formula & case & method & remark & adsorbate–substrate bond distance d(Cl–Si) [angstrom] & height along the surface normal, measured from the adsorbate-free slab's topmost heavy atom [angstrom] \\
\hline
non-crystalline SiO$_2$ carrying 4.1 Si-CH$_3$ terminations per nm² of surface & Cl atom (bonded to Si of the surface) of reacted Cl2 (split into CH3Cl (with CH3 from the slab, with no bond to the surface) and Cl (on Si)), adsorbate coverage of 0.69 per nm² & r²SCAN+rVV10 & one small patch, and a learned potential made the glass; other products may be lower & 2.02 & 0.4 \\